Within DD-RSH-CAM, Bi at the S position in zinc blende ZnS is found to have a nearest-neighbor Bi-Zn distance (charge state +3) of 2.69 angstrom, a bismuth displacement from the lattice site in the +3 charge state of 1.06 angstrom, a nearest-neighbor Bi-Zn distance (charge state +2) of 2.86 angstrom, a bismuth displacement from the lattice site in the +2 charge state of 0.02 angstrom, a nearest-neighbor Bi-Zn distance (charge state +1) of 2.62 angstrom and a bismuth displacement from the lattice site in the +1 charge state of 0.04 angstrom.